Computed values

[HSE06] MgSnP2 (Pmc21): calculated E_gap = 1.48 eV
[HSE06] BaMgBiH (P3m1): calculated E_gap = 2.01 eV
[DD-r²SCANH with spin-orbit coupling] monoclinic Na4CuAuSb2 (C2/m): calculated E_gap = 0.84 eV
[HSE06] orthorhombic CaZn2O3 (Pmn21): calculated E_gap = 3.41 eV